Calculated properties

According to r2SCAN+rVV10, ThBi2 (P4/nmm) has a unscreened plasma energy of free electrons of 4.61 eV, a least unscreened plasma energy over polarisations of 2.98 eV, a sunlight absorbed by an opaque piece of 47 %, a daylight through a 10 nm film of 22 % and a mean interband ε2 from 800 to 2500 nm of 20.

According to r2SCAN meta-GGA, Ni₆Y₅ (Cmmm, #65) has a unscreened plasma energy of free electrons of 3.31 eV, a least unscreened plasma energy over polarisations of 2.09 eV, a lowest plasmon of 9.01 eV, a plasmonic quality −ε1/ε2 at 633 nm of 0.25, a sunlight absorbed by an opaque piece of 39 % and a daylight through a 10 nm film of 22 %.

At the r2SCAN meta-GGA level, RhZr₂ (Pnma, #62) shows a unscreened plasma energy of free electrons of 3.17 eV, a least unscreened plasma energy over polarisations of 2.49 eV, a lowest plasmon of 14.30 eV, a sunlight absorbed by an opaque piece of 45 %, a daylight through a 10 nm film of 25 % and a width of hyperbolic range of 0.00 eV.

At the r2SCAN meta-GGA level, Sc6BiP2Se3 (C2/m) shows a unscreened plasma energy of free electrons of 2.77 eV, a least unscreened plasma energy over polarisations of 2.00 eV, a lowest plasmon of 17.56 eV, a sunlight absorbed by an opaque piece of 59 %, a daylight through a 10 nm film of 47 % and a width of hyperbolic range of 0.09 eV.

At the r2SCAN meta-GGA level, Au₄YZn₂ (I4/mmm, #139) shows a unscreened plasma energy of free electrons of 5.76 eV, a lowest plasmon of 11.02 eV, a plasmonic quality −ε1/ε2 at 633 nm of 0.45, a sunlight absorbed by an opaque piece of 34 %, a daylight through a 10 nm film of 27 % and a width of hyperbolic range of 0.00 eV.

At the r2SCAN meta-GGA level, In₃La₄Ni₂ (P2/m, #10) shows a unscreened plasma energy of free electrons of 2.78 eV, a least unscreened plasma energy over polarisations of 2.07 eV, a lowest plasmon of 11.90 eV, a plasmonic quality −ε1/ε2 at 633 nm of 0.06, a sunlight absorbed by an opaque piece of 42 % and a daylight through a 10 nm film of 24 %.

According to r2SCAN meta-GGA, Cu₄Ga₂Zn₃ (R3̄m, #166) has a unscreened plasma energy of free electrons of 7.95 eV, a least unscreened plasma energy over polarisations of 7.58 eV, a lowest plasmon of 14.18 eV, a plasmonic quality −ε1/ε2 at 633 nm of 0.63, a sunlight absorbed by an opaque piece of 25 % and a daylight through a 10 nm film of 28 %.

At the r2SCAN meta-GGA level, NbRuTa₆ (I4/mmm, #139) shows a unscreened plasma energy of free electrons of 6.05 eV, a least unscreened plasma energy over polarisations of 4.77 eV, a plasmonic quality −ε1/ε2 at 633 nm of 0.10, a sunlight absorbed by an opaque piece of 35 %, a daylight through a 10 nm film of 19 % and a mean interband ε2 from 800 to 2500 nm of 42.

According to r2SCAN meta-GGA, SrMg2IrGa (P4/mmm) has a unscreened plasma energy of free electrons of 3.22 eV, a least unscreened plasma energy over polarisations of 3.11 eV, a lowest plasmon of 11.84 eV, an interband onset of 0.41 eV, a sunlight absorbed by an opaque piece of 61 % and a daylight through a 10 nm film of 35 %.

At the r2SCAN meta-GGA level, Mg₃Sc (P4/mmm, #123) shows a unscreened plasma energy of free electrons of 4.69 eV, a least unscreened plasma energy over polarisations of 4.27 eV, a lowest plasmon of 11.49 eV, a plasmonic quality −ε1/ε2 at 633 nm of 0.34, a sunlight absorbed by an opaque piece of 36 % and a daylight through a 10 nm film of 27 %.

According to r2SCAN meta-GGA, GaS₂TeY₄ (P2/m, #10) has a unscreened plasma energy of free electrons of 3.37 eV, a least unscreened plasma energy over polarisations of 2.75 eV, a lowest plasmon of 16.45 eV, a sunlight absorbed by an opaque piece of 55 %, a daylight through a 10 nm film of 47 % and a width of hyperbolic range of 0.00 eV.

According to r2SCAN meta-GGA, GeMnRh (P6₃/mmc, #194) has a unscreened plasma energy of free electrons of 6.00 eV, a least unscreened plasma energy over polarisations of 5.82 eV, a lowest plasmon of 19.89 eV, a plasmonic quality −ε1/ε2 at 633 nm of 0.04, a sunlight absorbed by an opaque piece of 43 % and a daylight through a 10 nm film of 30 %.

According to r2SCAN meta-GGA, CaGa₂Zn (Cmcm, #63) has a unscreened plasma energy of free electrons of 4.53 eV, a least unscreened plasma energy over polarisations of 4.37 eV, a lowest plasmon of 13.26 eV, a plasmonic quality −ε1/ε2 at 633 nm of 0.11, a sunlight absorbed by an opaque piece of 38 % and a daylight through a 10 nm film of 17 %.

At the r2SCAN meta-GGA level, Pd₂Ti (Immm, #71) shows a unscreened plasma energy of free electrons of 4.38 eV, a least unscreened plasma energy over polarisations of 3.73 eV, a lowest plasmon of 10.12 eV, a sunlight absorbed by an opaque piece of 47 %, a daylight through a 10 nm film of 19 % and a width of hyperbolic range of 0.00 eV.

According to r2SCAN meta-GGA, RuSc₄Te (P2₁/m, #11) has a unscreened plasma energy of free electrons of 1.64 eV, a least unscreened plasma energy over polarisations of 1.39 eV, a lowest plasmon of 14.81 eV, a sunlight absorbed by an opaque piece of 49 %, a daylight through a 10 nm film of 31 % and a width of hyperbolic range of 0.00 eV.

At the r2SCAN meta-GGA level, Mn₂RuTa₃ (P4/mmm, #123) shows a unscreened plasma energy of free electrons of 4.03 eV, a least unscreened plasma energy over polarisations of 3.37 eV, a lowest plasmon of 17.02 eV, a sunlight absorbed by an opaque piece of 45 %, a daylight through a 10 nm film of 13 % and a width of hyperbolic range of 0.00 eV.